First-principles data

gas-phase reaction SiI3OCH3 → SiHI3 + HCHO by transition-state theory on ωB97M-V//PBE0-D3(BJ) with Lindemann falloff (remark: this method missed its lab check on main-group rates) => lg(k/s⁻¹) at 300 °C in 100 Pa of N2 -16.8